Simulation summary

Nb₅Pd₄As₄ (I4/m), (110) face, 7.4 Å thick by r2SCAN → mean distance to the nearest neighbour 2.499 Å, distance between the film's outermost nuclei 6.805 Å, shortest distance between two atoms 2.378 Å
Y3Sc4InN8 (Cm), neutral Sc vacancy (site 1 of 4), 32-atom cell by r2SCAN+D3(BJ) (remark: doubtful: the moment doesn't fit the electron count, so bands are partly filled on this k-mesh) → net spin moment of the cell 1.431 μB, largest spin moment on one atom 0.338 μB
ZrCo₂Ni₄, (101)-oriented film, roughly 11 angstroms thick, using the ordered phase's crystallographic axes by HSE06 → net magnetic moment 0.85 μB/atom
La4Zn8InGa3 (Fmm2) by r2SCAN → density of states within about 0.4 eV of the Fermi level 0.391 states/eV per atom, energy of mixing from LaZn2In and LaZn2Ga in the Pmma structure 8.404 meV/atom